DFT results

Calculations on CH$_3$CH$_2$CH$_2$C* → CH$_3$CH$_2$CHC* + H* on Ru(10$\bar{1}$1) with rev-vdW-DF2 (remark: not checked against measurements) yield a reaction energy with each species adsorbed separately of -0.06 eV.
With r2SCAN+rVV10//rev-vdW-DF2, we obtain for CH$_3$OH* + Br* → CH$_3$O* + HBr* on Mo(110) (5.3 Br/nm² precoverage) (supercell area of 1.12 nm²) (remark: not checked against measurements; the layer rearranges into a higher form than its reference, and a lower one may exist) a reaction energy with each species adsorbed separately of 0.86 eV.
Calculations on the reaction [CH3O3S]* + Ru(EtCp)2 → EtCp* + [CH3O3S]Ru(EtCp) (Ru(EtCp)2 = bis(ethylcyclopentadienyl)ruthenium) at a full inhibitor layer of methanesulfonic acid (bound by MeSO3H + OH* → CH3SO3* + H2O; 3.4 per nm²), less one molecule per cell, on amorphous SiO$_2$ with 4.1×10¹⁴ OH/cm² (surface cell area 1.45 nm²) with rev-vdW-DF2//r2SCAN+rVV10 (remark: not checked against measurements; one patch of a glass that a learned potential made; the slab has a lower form) yield a reaction energy to the adsorbed products, relative to the separated reactants of 2.18 eV and a ΔE$_{rxn}$ (separated reactants → separated products) of 2.69 eV.
With HSE06-D3(BJ)//r2SCAN+rVV10, we obtain for the reaction SiH4 → SiH3* + H* (opening one of the surface's Si-Si bonds) on H-passivated Si(100)-2×1 with each dimer atom bonded to one H (surface cell area 1.18 nm²) (remark: not checked against measurements) a reaction energy to the adsorbed products, relative to the separated reactants of -0.34 eV.